First-principles data

At the r²SCAN level, Al2Ag2CuCa (Cmmm) shows a shear modulus of elasticity of 45.7 GPa, a modulus of elasticity in tension of 116 GPa, a Poisson's ratio (μ) of 0.27, a calculated density of 5.61 g/cm3, a B of 82.8 GPa and an elastic anisotropy (universal index) of 0.16.

According to r2SCAN+rVV10 shifted to the HSE06 gap, C18H17BrN2O2 (P21) has an index of refraction at 589 nm along a principal axis tilted 17° from a of 1.73, an index of refraction at 589 nm for light polarized 12° from the c-axis of 1.89 and a refractive index n_b at 589 nm of 1.96.

At the r²SCAN level, BaAg (Pnma) shows a D(E_F) of 0.66 per eV per atom.

At the r2SCAN+rVV10 level, C27H29NO6S (P1) shows an electron effective mass of 6.80 mₑ.

According to r²SCAN, Rh3RuLa2 (P63/mmc) has an abs. cross section per particle volume (small sphere in water, 400–700 nm) of 9.8 μm²/μm³ and an abs. cross section per particle volume (small sphere in water, 700–1350 nm) of 3.3 μm²/μm³.

According to r2SCAN+rVV10, AgAsP2Se6 (R-3) has a per-atom electron population of the occupied Ag(4d) states of 9.9, a DOS-weighted average of E − E_VBM over occupied Ag 4d states of -3.18 eV, a per-atom electron population of the occupied As(4s) states of 2.0, a DOS-weighted average of E − E_VBM over occupied As 4s states of -10.25 eV, a per-atom electron population of the occupied As(4p) states of 2.7 and a per-atom electron population of the occupied P(3p) states of 3.0.

At the r2SCAN+rVV10 level, Cu2AgCsCl4 (I222) shows an electron effective mass of 0.60 mₑ.

At the r²SCAN level, NpIn2ScO8 (Cmmm) shows an atomic volume of 13.2 Å3/atom.